Calculated properties

## unimolecular gas-phase decomposition of FeH(CO)<sub>2</sub> to FeH(CO) + CO
CCSD(T)//ωB97X-D3(BJ) results
remark: not checked against measurements; a ground state's spin is unsure
0 K bond dissociation energy: 0.64 eV

## reaction PCl<sub>2</sub>(NCO)(g) → PCl(NCO)(g) + Cl(g)
PBE0-D3(BJ)//ωB97X-D3(BJ) results
remark: not checked against measurements
0 K bond dissociation energy: 3.25 eV

## the gas-phase dissociation NbOF2 → NbOF + F
B2GP-PLYP-D3(BJ)//ωB97X-D3(BJ) results
remark: not checked against measurements
0 K bond dissociation energy: 6.39 eV

## the gas-phase dissociation CHF2CHF → CHF2CH + F, parent molecule: 1,2,2-trifluoroethyl radical
r2SCAN-D4//ωB97X-D3(BJ) results
remark: not checked against measurements
0 K bond dissociation energy: 5.12 eV

## gas-phase dissociation ZnH(iPr) → Zn(iPr) + H
PBE0-D3(BJ)//ωB97X-D3(BJ) results
remark: not checked against measurements
0 K bond dissociation energy: 3.08 eV

## Mn(CO)3 → Mn(CO)2 + CO (gas phase)
ωB97M-V//ωB97X-D3(BJ) results
remark: not checked against measurements
0 K bond dissociation energy: 0.90 eV

## the gas-phase dissociation Al(C5Me5)Me2 → Al(C5Me5)Me + CH3
PBE0-D3(BJ)//ωB97X-D3(BJ) results
remark: not checked against measurements
0 K bond dissociation energy: 3.14 eV

## reaction MoOBr(g) → MoBr(g) + O(g)
PBE0-D3(BJ)//ωB97X-D3(BJ) results
remark: not checked against measurements
0 K bond dissociation energy: 5.90 eV

## gas-phase dissociation nPrNH2 → CH3CH2CH2NH + H, parent molecule: propylamine
CCSD(T)//ωB97X-D3(BJ) results
remark: not checked against measurements
0 K bond dissociation energy: 4.20 eV

## the gas-phase dissociation AsO(OH)2 → AsO(OH) + OH
r2SCAN-D4//ωB97X-D3(BJ) results
remark: not checked against measurements
0 K bond dissociation energy: 1.68 eV

## gas-phase dissociation IrCp(CO)(py) → Ir(CO)(py) + Cp, py: pyridine
r2SCAN-D4//ωB97X-D3(BJ) results
remark: not checked against measurements
0 K bond dissociation energy: 3.04 eV

## reaction TaF<sub>3</sub>Cl(g) → TaF<sub>3</sub>(g) + Cl(g)
ωB97M-V//ωB97X-D3(BJ) results
remark: not checked against measurements
0 K bond dissociation energy: 4.07 eV

## the gas-phase dissociation GeH2Ph → GeHPh + H
r2SCAN-D4//ωB97X-D3(BJ) results
remark: not checked against measurements
0 K bond dissociation energy: 2.44 eV

## gas-phase dissociation TiMeCl2 → TiMeCl + Cl
PBE0-D3(BJ)//ωB97X-D3(BJ) results
remark: not checked against measurements
0 K bond dissociation energy: 4.76 eV

## gas-phase dissociation SeMe(SMe) → Se(SMe) + CH3
CCSD(T)//ωB97X-D3(BJ) results
remark: not checked against measurements
0 K bond dissociation energy: 2.29 eV

## gas-phase dissociation CH2SiMe3 → SiMe3 + CH2, parent molecule: trimethylsilylmethyl radical
CCSD(T)//ωB97X-D3(BJ) results
remark: not checked against measurements
0 K bond dissociation energy: 4.34 eV

## gas-phase dissociation Ti(NMe2) → Ti + NMe2
r2SCAN-D4//ωB97X-D3(BJ) results
remark: not checked against measurements; a ground state's spin is unsure
0 K bond dissociation energy: 3.47 eV

## the gas-phase dissociation SiHClBr → SiHCl + Br
CCSD(T)//ωB97X-D3(BJ) results
remark: not checked against measurements
0 K bond dissociation energy: 2.58 eV

## gas-phase dissociation TiCl2(NMe2) → TiCl(NMe2) + Cl
CCSD(T)//ωB97X-D3(BJ) results
remark: not checked against measurements
0 K bond dissociation energy: 5.03 eV

## reaction MoH<sub>2</sub>Cl<sub>3</sub>(g) → MoH<sub>2</sub>Cl<sub>2</sub>(g) + Cl(g)
B2GP-PLYP-D3(BJ)//ωB97X-D3(BJ) results
remark: not checked against measurements
0 K bond dissociation energy: 3.35 eV

## the gas-phase dissociation ZnH(hmds) → Zn(hmds) + H, hmds: bis(trimethylsilyl)amido
PBE0-D3(BJ)//ωB97X-D3(BJ) results
remark: not checked against measurements
0 K bond dissociation energy: 3.35 eV

## unimolecular gas-phase decomposition of AsH<sub>2</sub>(NCO) to AsH<sub>2</sub> + NCO
B2GP-PLYP-D3(BJ)//ωB97X-D3(BJ) results
remark: not checked against measurements
0 K bond dissociation energy: 3.27 eV

## the gas-phase dissociation SiCl2BrI → SiCl2I + Br
PBE0-D3(BJ)//ωB97X-D3(BJ) results
remark: not checked against measurements
0 K bond dissociation energy: 3.72 eV

## reaction SiH<sub>2</sub>(AsH<sub>3</sub>)(g) → SiH(AsH<sub>3</sub>)(g) + H(g)
ωB97M-V//ωB97X-D3(BJ) results
remark: not checked against measurements
0 K bond dissociation energy: 3.26 eV

## gas-phase dissociation GeCl2(OMe) → GeCl2 + OCH3
PBE0-D3(BJ)//ωB97X-D3(BJ) results
remark: not checked against measurements
0 K bond dissociation energy: 1.62 eV

## gas-phase dissociation Hthd → (CH3)2CC(OH)CHC(O)C(CH3)3 + CH3, parent molecule: 2,2,6,6-tetramethyl-3,5-heptanedione (enol)
r2SCAN-D4//ωB97X-D3(BJ) results
remark: not checked against measurements
0 K bond dissociation energy: 2.71 eV

## reaction GeCl<sub>3</sub>(g) → GeCl<sub>2</sub>(g) + Cl(g)
CCSD(T)//ωB97X-D3(BJ) results
remark: not checked against measurements
0 K bond dissociation energy: 1.88 eV

## reaction WOI(g) → WI(g) + O(g)
CCSD(T)//ωB97X-D3(BJ) results
remark: not checked against measurements; some of this molecule's thresholds have a large triples correction
0 K bond dissociation energy: 7.54 eV

## MnCl(CO)4 → Mn(CO)4 + Cl (gas phase)
r2SCAN-D4//ωB97X-D3(BJ) results
remark: not checked against measurements; a ground state's spin is unsure
0 K bond dissociation energy: 3.80 eV

## separation of gas-phase Sn(CF<sub>3</sub>) into neutral Sn and CF<sub>3</sub> fragments
CCSD(T)//ωB97X-D3(BJ) results
remark: not checked against measurements; an atom's spin-orbit lowering may be too small
0 K bond dissociation energy: 2.30 eV

## the gas-phase dissociation SiCpCl3 → SiCl3 + Cp
ωB97M-V//ωB97X-D3(BJ) results
remark: not checked against measurements
0 K bond dissociation energy: 3.25 eV

## reaction TaO(NH<sub>2</sub>)<sub>3</sub>(g) → Ta(NH<sub>2</sub>)<sub>3</sub>(g) + O(g)
r2SCAN-D4//ωB97X-D3(BJ) results
remark: not checked against measurements
0 K bond dissociation energy: 8.65 eV